| formula | method | Hf-C distance in the transition state (breaking bond) [Å] | magnitude of the transition state's imaginary frequency (rigid slab) [cm-1] | net Bader charge on the adsorbate in the transition state [e] | zero-point correction to the forward barrier [eV] |
|---|---|---|---|---|---|
| reaction Hf(NH2)Cp2* → Hf(NH2)(Cp)* + (Cp)* on Hf/N-terminated HfN(100) | rev-vdW-DF2 | 2.95 | 76 | -0.80 | 0.04 |